* EuH2 (space group Pnma): r2SCAN+U, with Eu²⁺ and U = 5 eV position of the lowest unoccupied 4f level (r2SCAN+U) 11.3 eV, highest filled 4f level in r2SCAN+U 1.0 eV
* Ba<sub>3</sub>(PO<sub>4</sub>)<sub>2</sub> (tribasic barium phosphate) (space group R-3m): G0W0@r2SCAN (with r2SCAN's spin-orbit coupling added) smallest direct bandgap in single-shot GW (G₀W₀) with spin–orbit effects 8.37 eV, calculated E<sub>g</sub>,dir − E<sub>g</sub> (G0W0+SOC) 0.04 eV
* BaCuF<sub>4</sub> (space group Cmc2<sub>1</sub>), bands: r2scan: r²SCAN bandwidth W of the frontier d band 1.79 eV, largest hopping integral in the frontier d bands 0.292 eV, number of dimensions spanned by the strong hopping paths 2, energy spread of the frontier d-orbital levels 0.62 eV
* NiO<sub>2</sub>Rb (space group Pna2<sub>1</sub>): r2SCANh largest atomic magnetic moment 1.83 Bohr magnetons, net magnetization 0.00 T, energy of the lowest non-ferromagnetic order relative to the ferromagnetic state -215 meV per magnetic atom
* BeNi<sub>3</sub>Si<sub>2</sub>V<sub>3</sub> (space group P-62m): r²SCAN calculated band gap 0.00 eV
* LiRuGa2 (space group Fm-3m): r²SCAN density ρ 7.61 g/cm3, E<sub>coh</sub> 3.74 eV atom⁻¹, electronic DOS g(E<sub>F</sub>) 0.39 per eV per atom
* K6TlP3 (space group P1): HSE06 calculated band gap 1.44 eV
* Suzuki phase Cl<sub>8</sub>MnNa<sub>6</sub>: r²SCAN largest atomic magnetic moment 4.47 Bohr magnetons, net magnetization 0.00 T, energy of the lowest non-ferromagnetic order relative to the ferromagnetic state -1 meV per magnetic atom